compound & symmetry & case & theory & remark & result \\
\hline
Fe2P2O7 & P21/c & neutral O vacancy (site 1 of 4), 44-atom cell & HSE & - & calculated ε(lowest unoccupied) − ε(highest occupied) 3.799 eV; cell spin magnetic moment 32 μ_B; maximum local spin moment 3.598 μ_B \\
tetragonal palladium(II) oxide & P4$_2$/mmc & N$_{\mathrm{O}}$ center, 1 in 16 & r2SCAN+D3(BJ)-ATM & - & calculated ε(lowest unoccupied) − ε(highest occupied) 0.000 eV \\
CoSb$_2$O$_6$ (cobalt antimonate) & P-31m & Co$_{\mathrm{Sb}}^{×}$ center, 27-atom cell & PBEsol+SOC & not the ground state & calculated ε(lowest unoccupied) − ε(highest occupied) 0.000 eV \\
Sn$_2$PtSe$_6$ & P-31m & P$_{\mathrm{Se}}$ center, 1 in 18 & HSE & - & calculated ε(lowest unoccupied) − ε(highest occupied) 0.608 eV; cell spin magnetic moment 1 μ_B; maximum local spin moment 0.354 μ_B \\